Task: estimate the r²SCAN result for Ti3Ni2Pt (P2/m).
Answer: elastic constant (C11) 283 GPa, elastic constant (C12) 123 GPa, elastic constant (C13) 128 GPa, elastic constant (C22) 267 GPa, elastic constant (C23) 132 GPa and elastic constant (C33) 280 GPa

Task: estimate the r²SCAN result for Sr2Rh4GeSb3 (P-4m2).
Answer: elastic constant (C11) 136 GPa, elastic constant (C12) 55.5 GPa, elastic constant (C13) 94.3 GPa, elastic constant (C33) 152 GPa, elastic constant (C44) 44.7 GPa and elastic constant (C66) 14.9 GPa

Task: estimate the r²SCAN result for In₂Pt₉Co (P4/mmm, tetragonal).
Answer: elastic constant (C11) 295 GPa, elastic constant (C12) 198 GPa, elastic constant (C13) 190 GPa, elastic constant (C33) 293 GPa, elastic constant (C44) 85.1 GPa and elastic constant (C66) 90.7 GPa

Task: estimate the r²SCAN result for ZrY₅ (Cm, monoclinic).
Answer: elastic constant (C46) 0.9 GPa

Q: What does r²SCAN give for WSr₂O₅ (C2/c, monoclinic)?
A: The elastic constant (C46) is -20.5 GPa.

Task: estimate the r²SCAN+U result for Mn₃Na₂Cl₈ (R3̄m, rhombohedral).
Answer: elastic constant (C11) 49.2 GPa, elastic constant (C12) 19.5 GPa, elastic constant (C13) 15.0 GPa, elastic constant (C33) 46.1 GPa, elastic constant (C44) 6.5 GPa and elastic constant (C14) -2.3 GPa

Task: estimate the r²SCAN result for SrYZn2Ga2 (P-3m1).
Answer: elastic constant (C11) 146 GPa, elastic constant (C12) 22.0 GPa, elastic constant (C13) 30.1 GPa, elastic constant (C33) 76.0 GPa, elastic constant (C44) 32.2 GPa and elastic constant (C14) 1.6 GPa

Q: What does r²SCAN give for Ga₂ZnBaGe (Imm2, orthorhombic)?
A: The elastic constant (C11) is 95.2 GPa, the elastic constant (C12) is 33.0 GPa, the elastic constant (C13) is 37.2 GPa, the elastic constant (C22) is 97.9 GPa, the elastic constant (C23) is 37.5 GPa and the elastic constant (C33) is 94.9 GPa.

Task: estimate the r²SCAN result for Pd₂ZrMg (Fm3̄m, cubic).
Answer: elastic constant (C11) 172 GPa, elastic constant (C12) 113 GPa and elastic constant (C44) 50.1 GPa

Q: What does r²SCAN+rVV10 give for YAsS₃ (Ama2, orthorhombic)?
A: The elastic constant (C44) is 28.5 GPa, the elastic constant (C55) is 8.6 GPa and the elastic constant (C66) is 12.8 GPa.

Task: estimate the r²SCAN result for Ir₂Co₃Ca₂B₄ (Fmmm, orthorhombic).
Answer: elastic constant (C11) 365 GPa, elastic constant (C12) 70.6 GPa, elastic constant (C13) 94.1 GPa, elastic constant (C22) 262 GPa, elastic constant (C23) 116 GPa and elastic constant (C33) 385 GPa

Task: estimate the r²SCAN result for Mo₆Ta₅Zr (Immm, orthorhombic).
Answer: elastic constant (C44) 46.9 GPa, elastic constant (C55) 93.3 GPa and elastic constant (C66) 47.2 GPa

Task: estimate the r²SCAN result for Zn₇Ti₃ (C2/m, monoclinic).
Answer: elastic constant (C46) 16.1 GPa

Task: estimate the r²SCAN+U result for ZrFeF₆ (P1̄, triclinic).
Answer: elastic constant (C24) -15.4 GPa, elastic constant (C25) 5.5 GPa, elastic constant (C26) 2.5 GPa, elastic constant (C34) 1.0 GPa, elastic constant (C35) 2.1 GPa and elastic constant (C36) 1.4 GPa

Task: estimate the r²SCAN+rVV10 result for GaBi₃S₆ (Cmc2₁, orthorhombic).
Answer: elastic constant (C44) 18.5 GPa, elastic constant (C55) 18.0 GPa and elastic constant (C66) 15.3 GPa

Task: estimate the r²SCAN+U result for UKSi₂O₇ (P4/mbm, tetragonal).
Answer: elastic constant (C11) 221 GPa, elastic constant (C12) 116 GPa, elastic constant (C13) 37.9 GPa, elastic constant (C33) 197 GPa, elastic constant (C44) 31.4 GPa and elastic constant (C66) 52.2 GPa